Simulation summary

Compound	Symmetry	Theory	Result
BaCu2SnS4	P3121	r2SCAN meta-GGA	net magnetic moment 0.00 μB per atom
Na2MnSiO4	Pc	r2SCAN+U	largest atomic moment 4.04 μB; magnetisation 0.00 T; lead of parallel spins over the best other order -1 meV per magnetic atom
Ni$_{5}$Ga$_{6}$	P4/mmm	r2SCAN meta-GGA	bulk modulus 158 GPa
MnO(OH)$_{2}$	C2/m	r2SCAN+U	net magnetic moment 0.00 μB per atom
NiS$_{3}$	P2$_{1}$	DFT (PBE)	calculated least direct gap 1.06 eV
K2MnFeF6	Immm	r2SCAN+U	largest atomic moment 4.22 μB; magnetisation 0.08 T; lead of parallel spins over the best other order -38 meV per magnetic atom
In$_{2}$HfCl$_{6}$	Fm-3m	r2SCAN+rVV10	formation energy -1.71 eV per atom
RuPt$_{3}$	Pm-3m	r2SCAN meta-GGA	largest atomic moment 1.83 μB; magnetisation 0.00 T; size of the spin polarisation at Fermi level 0.0 %; lead of parallel spins over the best other order -139.4 meV per magnetic atom
(SOF$_{2}$)(CSF$_{4}$)	P1	r2SCAN+D4	formation energy -1.48 eV per atom
MgZrPt2Sb2	P-4m2	HSE06 hybrid DFT	calculated band gap 0.44 eV
Ni(CN)Cl	Immm	r2SCAN meta-GGA	volume 17.6 Å³ per atom
TlMnTe2	P63/mmc	r2SCAN meta-GGA	net magnetic moment 1.01 μB per atom